First-principles data

At the AM05 level, LiAl3Cu12 [Im-3m, no. 229] (remark: doubtful: it includes the strain energy of another functional's geometry) shows an energy of mixing from LiCu3 and AlCu3 in the Pm-3m structure of -9.317 meV/atom.